[r2SCAN meta-GGA] cobalt palladium lead selenide CoPd5Pb4Se4 [P2/m, no. 10]: formation energy per atom = -0.41 eV/atom
[r2SCAN meta-GGA] Ca3Ni4 intermetallic [P-6m2, no. 187] (remark: the magnetic order is undecided): magnetization M = 0.11 μB/atom
[r2SCAN+rVV10] ruthenium palladium antimonide Ru2Pd3Sb5 [Pnma, no. 62]: magnetization M = 0.00 μB/atom
[r2SCAN meta-GGA] palladium gallium oxide PdGa2O3 [C2/m, no. 12]: calculated density = 7.16 g cm⁻³, E_compound − E_competing phases = 76 meV atom⁻¹, atomization energy per atom = 4.71 eV/atom, DOS at EF = 0.17 per eV per atom
[r2SCAN+U] Fe2 O5 Si1 Sr1 [P4/nmm, no. 129]: calculated minimum vertical gap between the valence and conduction bands = 2.46 eV
[r2SCAN+rVV10] magnesium titanium selenide Mg2Ti2Se5 [P-3, no. 147]: calculated VBM–CBM gap = 0.00 eV
[r2SCAN+U+rVV10] Co2B6O9F3(NO3) [P3]: average volume per atom = 9.9 Å³ per atom
[r2SCAN meta-GGA] barium hafnium iridium oxide Ba2HfIrO6 [Fm-3m, no. 225]: energy by which FM order is favored over the best competing order = 40 meV per magnetic atom
[r2SCAN meta-GGA] thorium tantalum osmium oxide Th2TaOs5O2 [I4/mmm, no. 139]: calculated density = 15.60 g cm⁻³, E_compound − E_competing phases = 334 meV atom⁻¹, atomization energy per atom = 7.69 eV/atom, DOS at EF = 0.90 per eV per atom
[HSE06 hybrid DFT] bismuth tantalum chloride BiTaCl8 [Pnma, no. 62]: calculated VBM–CBM gap = 3.34 eV
[r2SCAN meta-GGA] Pd3Si [Cmcm], no spin: calculated density = 9.96 g cm⁻³, atomization energy per atom = 4.83 eV/atom, DOS at EF = 0.366 per eV per atom; vs experiment: Pd3Si (Fe3C type, Pnma): density 10.12 g/cm³
[r2SCAN+rVV10] yttrium titanium antimonide Y4TiSb5 [P-3m1, no. 164]: calculated density = 5.95 g cm⁻³, E_compound − E_competing phases = 124 meV atom⁻¹, atomization energy per atom = 4.74 eV/atom, DOS at EF = 0.17 per eV per atom